Simulation summary

compound; symmetry; system; theory; result
sinoite (Si2ON2); -; Si(i) defect; r2SCAN with HSE06 band edges; PL band width W(300 K) for hole capture by the 0 state 0.79 eV
monoclinic Cu2InGaTe2Se2; C2; V(In) defect; r2SCAN+rVV10 with HSE06 band edges; "acceptor level (0/−) above Ev 0.03 eV; acceptor level (0/−) below Ec 0.94 eV; double acceptor level (−/2−) above Ev 0.30 eV; double acceptor level (−/2−) below Ec 0.68 eV; triple acceptor level (2−/3−) above Ev 0.65 eV; triple acceptor level (2−/3−) below Ec 0.32 eV"
orthorhombic LaMg4Co; Pmma; (101)-oriented surface, Mg termination above La and, on the other side, La termination above Mg; r2SCAN meta-GGA; "average surface formation energy 0.87 J m-2; azimuthally averaged mean surface stress (tensile > 0) 0.3 N/m"
SrMgP3O2N5; P21/c; Mg on Sr's site; r2SCAN with HSE06 band edges; "zero-phonon transition energy for hole capture by the q = -1 defect 5.03 eV; structural relaxation energy after a defect of charge -1 captures a hole 1.08 eV; average phonon energy ⟨ħω⟩ for hole trapping at a defect of charge -1 60 meV; Huang–Rhys factor S (lower bound, hole capture, q = -1) 18.0; classical barrier ΔEb for non-radiative hole capture in the -1 charge state 3.61 eV; PL band maximum ħω_max for radiative capture of a VBM hole in charge state -1 3.95 eV"